CSi₁₁ (P4̄m2, no. 115) was studied in r2SCAN, where its formation energy equals 0.14 eV/atom. ordered K₀.₅Rb₁.₅PdH₂ (Amm2, no. 38) ([010] axis strained by -2.4%, remaining dimensions unchanged) was studied in HSE06, where its lowest optical phonon at the zone centre (negative if imaginary) equals 42.85 cm⁻¹.